DFT results

ZrTaIr2Si2 (No. 11) by r2SCAN+D3(BJ)-ATM+SOC → density of states within about 0.4 eV of the Fermi energy 0.445 states/eV per atom
Ba2NiSbO6 (No. 225) by v2-sregTM → density of states within about 0.4 eV of the Fermi energy 0.206 states/eV per atom
Ba2GaAsP (No. 59), neutral native As interstitial (As(i)), 30-atom supercell by WC → density of states within about 0.4 eV of the Fermi energy 0.331 states/eV per atom
Zr4NiGe (No. 97) by TM → density of states within about 0.4 eV of the Fermi energy 1.133 states/eV per atom
KBa3Nb4O12 (P4/mmm), neutral Ba vacancy (site 3 of 3), 40-atom cell by r2SCAN+SOC → density of states within about 0.4 eV of the Fermi energy 0.193 states/eV per atom
Mg2TiIr5B2 (P4/mbm) by BEEF-vdW (remark: doubtful) → density of states within about 0.4 eV of the Fermi energy 0.230 states/eV per atom
CaNb6Sn6 (No. 191), Pb incorporated on the Sn sublattice (PbSn) (site 2 of 3), 1 of 18 replaced by rev-vdW-DF2 → density of states within about 0.4 eV of the Fermi energy 0.527 states/eV per atom
Fe11Si5 (No. 221), Cu incorporated on the Fe sublattice (CuFe) (next to 3 Fe and 5 Si), 1 of 22 replaced by r²SCAN → density of states within about 0.4 eV of the Fermi energy 0.695 states/eV per atom, spin polarization near the Fermi level -22.15 %, total spin magnetic moment of the cell 37.51 Bohr magnetons, largest single-site spin moment (m_max) 2.737 Bohr magnetons
Ba2RhAgN (No. 123) by GGA-PBEsol → density of states within about 0.4 eV of the Fermi energy 0.394 states/eV per atom, Hill shear modulus 29.52 GPa, E_Hill 76.67 GPa, stiffness matrix element C11 100.9 GPa, stiffness matrix element C12 22.34 GPa, stiffness matrix element C13 29.51 GPa
ZrPd9Au2 (No. 123) by GGA-PBEsol → density of states within about 0.4 eV of the Fermi energy 0.875 states/eV per atom
La3Se4 (No. 220), I incorporated on the Se sublattice (ISe), 1 of 16 replaced by optB88-vdW → density of states within about 0.4 eV of the Fermi energy 0.626 states/eV per atom
Ti7VC2N6 (P1), neutral Ti vacancy (site 6 of 7), 32-atom cell by LDA → density of states within about 0.4 eV of the Fermi energy 0.386 states/eV per atom